A neutral Mo vacancy in HfMoFe4 (space group F-43m) (24-atom cell, from the pure elements) was studied in LDA (remark: doubtful: it includes the strain energy of another functional's geometry), where its formation energy equals 2.6 eV.
CsNiI3 (space group P63/mmc) was studied in PBEsol (remark: not the ground state), where its net magnetic moment equals 0.4 μB/atom.
Within PBEsol, the (010) surface of B3PAsSb (space group Cm) (8.5 Å film) is found to have a surface energy of 1.5 J/m2.
Within PBEsol, Li_{Cu} in spinel copper thiochromite (1 in every 4 substituted) is found to have a lattice constant a of 9.720 Å, a mean distance from the doped site to its 4 nearest neighbours of 2.290 Å and a change in volume per atom of 1.075 %.
Within PET-OMat-S (machine-learned potential), Sr₂Ni₆Sn (space group C2/m, monoclinic) is found to have a bulk modulus of 78 GPa.
Within PBEsol, NbW₂Cu₂Al₄ (space group C2/m, monoclinic) is found to have a volume of 15 Å³/atom.
Within HSE06, IrNiSi(110) surface (space group F4̄3m, cubic) (15.4-Å-thick slab) is found to have a calculated band gap of 0.0 eV.
Within MACE-MPA-0 (machine-learned potential), neutral Ni_{Ga} (4-fold site) in SrPtNiGa₂ (space group P4/nmm, tetragonal) (30-atom cell, chemical potentials of the pure elements) is found to have a formation energy of 1.1 eV.
Ru substituting for Fe in FePt2Cu (space group Pmmm) (1 in 8) was studied in PBEsol, where its lattice constant a equals 3.595 Å, its lattice constant b equals 3.863 Å, its lattice constant c equals 3.878 Å, its mean distance from the doped site to its 12 nearest neighbours equals 2.685 Å and its change in volume per atom equals 0.468 %.
Within r²SCAN, the (001) surface of Au2CuSn4 (space group C2/m) (17.6 Å film) is found to have a work function of 4.4 eV.
Within PBEsol+SOC, Re substituting for Ta in Ba3SrTa2O9 (space group P-3m1) (1 in 4) is found to have a net spin moment of the cell of 1.901 μB, a largest spin moment on one atom of 1.219 μB and a largest orbital moment on one atom, in size of 0.246 μB.
Within r²SCAN, Co₃PtNi₂(112̄0) surface (space group P3m1, trigonal) (3.8-Å-thick slab) is found to have a density of states within about 0.2 eV of the Fermi level of 0.878 states/eV per atom, a spin polarisation near the Fermi level of -62.81 % and a largest spin moment on one atom of 2.175 μB.